First-principles data

We ran r2SCAN on HoCu4Al8 [I4/mmm] and found that its volumetric mass density is 5.44 g/cm³, its ΔE vs. competing phases is -7 meV/atom and its density of states at the Fermi energy is 0.25 per eV per atom.
When Sc3OsC4 [Immm] is calculated with r2SCAN, the volumetric mass density is 6.72 g/cm³, the ΔE vs. competing phases is 2 meV/atom, the cohesive energy Ec is 6.88 eV atom⁻¹ and the density of states at the Fermi energy is 0.28 per eV per atom.
We ran r2SCAN on FeCo8 [I4/mmm] and found that its volumetric mass density is 8.88 g/cm³, its ΔE vs. competing phases is 44 meV/atom, its cohesive energy Ec is 4.73 eV atom⁻¹ and its density of states at the Fermi energy is 0.72 per eV per atom.
We ran r2SCAN on RhSn [Pnma] and found that its volumetric mass density is 9.81 g/cm³, its ΔE vs. competing phases is -58 meV/atom, its cohesive energy Ec is 4.84 eV atom⁻¹ and its density of states at the Fermi energy is 0.39 per eV per atom.
When Sr3In2O5F2 [I4/mmm] is calculated with r2SCAN, the volumetric mass density is 5.47 g/cm³, the ΔE vs. competing phases is 108 meV/atom and the cohesive energy Ec is 4.93 eV atom⁻¹.
We ran r2SCAN+rVV10 on K3NaSn3Se8 [P4/nbm] and found that its volumetric mass density is 4.17 g/cm³, its ΔE vs. competing phases is -1 meV/atom and its cohesive energy Ec is 3.32 eV atom⁻¹. When K3NaSn3Se8 (tetragonal) is measured, the density is 4.155 g/cm³ (calculated from X-ray cell).
We ran r2SCAN on cubic strontium tin oxide and found that its volumetric mass density is 6.31 g/cm³, its ΔE vs. competing phases is 35 meV/atom and its cohesive energy Ec is 5.16 eV atom⁻¹. Experimentally, SrSnO3 (orthorhombic, Pnma) has a density of 6.56 g/cm³ (powder, X-ray density).
We ran r2SCAN on YMoFe11 [Imm2] and found that its volumetric mass density is 7.63 g/cm³, its ΔE vs. competing phases is 55 meV/atom, its cohesive energy Ec is 4.65 eV atom⁻¹ and its density of states at the Fermi energy is 0.65 per eV per atom.
When NaPbScO4 [Pmc2_1] is calculated with r2SCAN, the volumetric mass density is 6.32 g/cm³, the ΔE vs. competing phases is 18 meV/atom and the cohesive energy Ec is 4.96 eV atom⁻¹.
We ran r2SCAN on InGa7O12 [P-1] and found that its volumetric mass density is 6.04 g/cm³, its ΔE vs. competing phases is 7 meV/atom and its cohesive energy Ec is 4.87 eV atom⁻¹.
We ran r2SCAN on ZrCoGe2 [Pbam] and found that its volumetric mass density is 7.94 g/cm³, its ΔE vs. competing phases is 17 meV/atom, its cohesive energy Ec is 5.05 eV atom⁻¹ and its density of states at the Fermi energy is 0.46 per eV per atom.
When NaScTiO4 [P21] (no spin) is calculated with r2SCAN, the volumetric mass density is 3.86 g/cm³ and the cohesive energy Ec is 6.26 eV atom⁻¹.